Calculated properties

monoclinic AgZn₃PdP₃O₁₂ (No. 15) was studied in r2SCAN+rVV10, where its magnetic moment per atom equals 0.00 μ_B/atom.